{"compound": "near-interface V_O, amorphous Al₂O₃ on 1L MoS₂", "system": "4.4 Å into the amorphous Al2O3 from interface 1, at a site bonded to 3 Al", "method": "HSE06+D3(BJ)", "remark": "one site in one model; one charge is only metastable; includes a wider rearrangement of the stack; not converged with the cell's size; a lower structure may be missing; this method missed its lab check", "defect level (+2/+1) above the valence band edge of monolayer MoS₂ [eV]": 2.86, "(+2/+1) defect level below EC of 1L MoS₂ [eV]": -0.74, "ε(+2/+1) − E_VBM, a-Al₂O₃ [eV]": 3.60, "CTL (+2/+1) depth below the a-Al₂O₃ CBM [eV]": 1.84, "defect level (+2/0) above the valence band edge of monolayer MoS₂ [eV]": 2.64, "(+2/0) defect level below EC of 1L MoS₂ [eV]": -0.52}